DFT results

We ran PET-OMAD-S (machine-learned potential) on Hg(Al) in tetragonal AlMoNbTi (P4mm, no. 99) (sublattice concentration 1/8) and found that its substitution energy is 0.7 eV.